DFT results

With DFT (r2SCAN), we obtain for the C(i) defect in monoclinic HfO2 (spin-polarized, total moment 1 μB at charge state +3 and 0 μB at charge state +2, not the lowest-energy structure but a metastable one at charge state +3) (remark: one charge is never the lowest (negative U); such values missed their lab check) an energy of the effective phonon mode at charge +3, 1D configuration coordinate for the +3/+2 transition of 29 meV, an E(q = +2, Req of q = +3) − E(q = +2, Req of q = +2) of 1.45 eV, a Huang–Rhys factor on the q = +2 potential energy surface, starting from the q = +3 structure of 35, an energy of the effective phonon mode at charge +2, 1D configuration coordinate for the +3/+2 transition of 37 meV and an emission FWHM at 0 K for electron capture in charge state +3 of 0.61 eV.